DFT results

## In₃SnTe₄ (I4/mmm, #139)
r2SCAN+rVV10 results
density of states at the Fermi energy including spin-orbit interaction: 0.40 per eV per atom

## CsMnFe2Br8 (Cm)
HSE06 results
magnitude of the largest Mn magnetic moment within atomic spheres: 4.47 μ_B
magnitude of the largest Fe magnetic moment within atomic spheres: 3.91 μ_B
magnitude of the largest Br magnetic moment within atomic spheres: 0.15 μ_B

## NiPtF₆ (P3̄1c, #163)
r2SCAN+U results
nickel 3d occupation number per atom: 8.1
VBM-referenced center of mass of the occupied Ni 3d partial DOS: -2.28 eV
platinum 5d occupation number per atom: 7.4
VBM-referenced center of mass of the occupied Pt 5d partial DOS: -3.20 eV
fluorine 2p occupation number per atom: 5.6
VBM-referenced center of mass of the occupied F 2p partial DOS: -3.69 eV

## LaRh₆GeAs₃ (P6̄m2, #187)
r2SCAN results
small-sphere absorption in water over the 400–700 nm range: 13 μm²/μm³
small-sphere absorption in water over the 700–1350 nm range: 4.7 μm²/μm³